[DFT (PBEsol)] polar orthorhombic (Pca21) HfO2 with Ca on 3.12% of the cation sites, compensating vacancies on 1.56% of the O sites and uncompensated vacancies on 1.56% of the O sites, stress-free, one quasi-random Hf31CaO62 cell, uniform polarization reversal with the polar and spacer layers swapping roles (remark: not checked against measurements): ferroelectric switching barrier = 68.5 meV per formula unit, energy of the polarization-reversed state with respect to the starting state, for a fixed dopant arrangement = 19.2 meV per formula unit, ½ΔP on switching, c-axis component = 53.7 μC/cm²
[DFT (r2SCAN)] amorphous In-Ga-Zn oxide (In:Ga:Zn = 4:2:3), 12 O atoms (those within 4 Å of the defect) at an O vacancy (charge 0; the missing O was bonded to 2 In, 1 Ga and 1 Zn; nearest metals In at 1.7 Å, Zn at 1.9 Å, In at 2.5 Å, Ga at 2.6 Å and Zn at 3.5 Å) (remark: not checked against measurements; a learned potential made the glass; it may ionize in a larger cell): average O 1s XPS binding-energy shift (initial-state approximation, referenced to the same atoms without the defect) = 0.04 eV